[r2SCAN+rVV10] supported Rh cluster of 2 atoms on α-SiO2(101) (cristobalite) with 4.9 single SiOH/nm² (remark: this method missed its lab check; reactions weren't searched for, so a lower one may exist): energy of the configuration with broken surface bonds relative to the lowest-energy intact one = -1.04 eV
[r2SCAN+rVV10] a 6-atom Bi cluster on Si(100)-(2×1), with one H on each dimer atom (remark: this method missed its lab check; reactions weren't searched for, so a lower one may exist): energy of the configuration with broken surface bonds relative to the lowest-energy intact one = 0.04 eV